When a $\mathrm{As_{N}}$-$\mathrm{F_{N}}$ pair in wurtzite gallium mononitride (P6$_3$mc, no. 186) (net charge 0 e) is calculated with DFT-r2SCAN (remark: such values missed their lab check), the initial-state shift in N 1s core-electron binding energy (ΔCEBE) from its perfect-crystal value, for a single atom 2.6 Å from the defect center is 0.09 eV, the initial-state E$_B$(defective) − E$_B$(pristine) for N 1s, averaged over 2 atoms 3.2 Å from the defect center is -0.33 eV, the initial-state shift in N 1s core-electron binding energy (ΔCEBE) from its perfect-crystal value, for a single atom 3.3 Å from the defect center is 0.00 eV, the initial-state shift in N 1s core-electron binding energy (ΔCEBE) from its perfect-crystal value, for a single atom 3.5 Å from the defect center is 0.38 eV, the initial-state shift in N 1s core-electron binding energy (ΔCEBE) from its perfect-crystal value, for a single atom 3.9 Å from the defect center is 0.04 eV and the initial-state shift in N 1s core-electron binding energy (ΔCEBE) from its perfect-crystal value, for a single atom 4.0 Å from the defect center is 0.18 eV. We ran DFT-r2SCAN on $\mathrm{O_{N}}$ in w-aluminium nitride (net charge -1 e) (remark: such values missed their lab check) and found that its initial-state shift in N 1s core-electron binding energy (ΔCEBE) from its perfect-crystal value, for a single atom 4.2 Å from the defect center is -0.89 eV. When C on N's site next to a vacancy of N in β-Si3N4 (P63/m) (charge +2, on the N site with 3 Si at 1.73 Å and the N site with 3 Si at 1.73 to 1.74 Å) is calculated with DFT-r2SCAN (remark: such values missed their lab check), the mean N 1s BE shift vs. defect-free bulk in the initial-state approximation (2 atoms 4.1 Å from the defect centre, higher-valued of 2 groups at this distance) is 1.62 eV. When a $\mathrm{F_{O}}$-$\mathrm{Vac_{Si}}$ pair in disilicon dinitride oxide (Cmc2$_1$, no. 36) (net charge -3 e) is calculated with DFT-r2SCAN (remark: such values missed their lab check), the initial-state N 1s core-level binding-energy shift relative to the perfect crystal (single atom 2.3 Å from the defect center, lower value of the 2 inequivalent sites at that distance) is -4.51 eV, the initial-state ΔE$_B$(N 1s) w.r.t. perfect crystal (one atom at r = 2.3 Å from defect center, higher-valued of 2 site types at this r) is -4.45 eV, the initial-state shift in N 1s core-electron binding energy (ΔCEBE) from its perfect-crystal value, for a single atom 2.4 Å from the defect center is -4.39 eV, the initial-state E$_B$(defective) − E$_B$(pristine) for N 1s, averaged over 2 atoms 3.2 Å from the defect center is -1.23 eV, the initial-state shift in N 1s core-electron binding energy (ΔCEBE) from its perfect-crystal value, for a single atom 3.3 Å from the defect center is -2.21 eV and the initial-state shift in N 1s core-electron binding energy (ΔCEBE) from its perfect-crystal value, for a single atom 3.5 Å from the defect center is -1.23 eV.